Calculated properties

At the r2SCAN+rVV10 level, monoclinic Ni(NH3)2Br2 [Cm] shows a largest local moment of 1.47 μB, a μ_0M_s of 0.00 T and an energy change from FM to the most stable non-FM ordering of -93 meV per magnetic atom.

According to r2SCAN+U, orthorhombic FeF4 (iron tetrafluoride) [Cmce] has a largest local moment of 3.17 μB, a μ_0M_s of 0.00 T and an energy change from FM to the most stable non-FM ordering of -11 meV per magnetic atom.